r2SCAN+U+rVV10 gives Cs₃Cr₂Cl₉ in P6₃/mmc a bulk/shear modulus ratio of 1.72, a P-wave velocity V_P of 2.88 km s⁻¹, a shear-wave speed c_s of 1.65 km s⁻¹, a v_m of 1.83 km s⁻¹, a θ_D of 179 K and a κ_L,min of 0.37 W m-1 K-1.

r2SCAN gives Hf₄PdCu in P4/mmm a heat of formation of -0.33 eV/atom.

r2SCAN shifted to the HSE06 gap predicts that Ba2PbB6O12 in R-3c has a direct absorption edge (α = 1 μm⁻¹) of 5.59 eV, a computed E_onset − E_g of 0.16 eV, a direct absorption edge (α = 10 μm⁻¹) of 5.63 eV, a direct absorption coefficient at 589 nm of 0.00 per μm and a photovoltaic efficiency limit of a 0.5 μm film from direct optical transitions of 0.0 %.

r2SCAN gives La₂RuCu in Fm3̄m a volume-normalized absorption cross section of a small nanosphere in water (400–700 nm) of 13 μm²/μm³ and a volume-normalized absorption cross section of a small nanosphere in water (700–1350 nm) of 4.9 μm²/μm³.

r2SCAN predicts that MgTi2O5 in C2/c has an average Mg Bader charge of 1.77 e, an average Ti Bader charge of 2.33 e and an average O Bader charge of -1.29 e.

r2SCAN+U predicts that Ba₂ScMoO₆ in P4₂/mnm has a J_s of 0.085 T.

r2SCAN+rVV10 gives Cs₂Mn₃Te₄ in Ibam a band gap pressure coefficient of -89.1 meV/GPa, a computed hydrostatic deformation potential of the gap (dE_g/dlnV) of 1.96 eV, a computed rate of change of the minimum vertical gap with the natural logarithm of volume of 2.06 eV, a slope of ln(magnetic moment) vs. ln(volume) of 0.14 and a bulk modulus B of 22.0 GPa.

r2SCAN gives Ta₃Nb₂W₃ in Immm an atomic volume of 17.1 A^3/atom.

r2SCAN+U gives Mg₃₀CoTiO₃₂ in P4/mmm an electron effective mass along the c axis of 5.5 m₀.

r2SCAN gives BaPt2GaSn in P4/nmm an average Ba Bader charge of 1.31 e, an average Pt Bader charge of -1.16 e, an average Ga Bader charge of 0.46 e and an average Sn Bader charge of 0.55 e.

r2SCAN predicts that Nb₄InGeC₂ in P6̄m2 has a R at λ = 450 nm of 49 %, a R at λ = 550 nm of 48 %, a R at λ = 633 nm of 47 % and a R at λ = 650 nm of 47 %.

r2SCAN+U predicts that Rb2RaU2O7 in I4/mmm has a total magnetic moment per atom of 0.00 μB per atom.

r2SCAN gives Ba6RhPdAu in P-31c an interstitial electron count per f.u. of 0.14.

r2SCAN gives Hf₂Ga₃Al in Cmmm a free-carrier plasma energy without interband screening of 4.50 eV, a minimum unscreened ħω_p over polarizations of 3.67 eV, an energy of the lowest-lying plasmon of 16.32 eV, a solar-weighted absorptance of an optically thick sample of 42 %, a light transmittance τ_v of a 10 nm layer of 19 % and a spectral extent of optical hyperbolicity of 0.00 eV.

r2SCAN gives Fe3GaAs in P-6m2 a J_s of 1.24 T and a P(E_F) of -36 %.

r2SCAN predicts that Na₄SiS₄ in P4̄2₁c has a computed minimum direct band gap of 3.45 eV.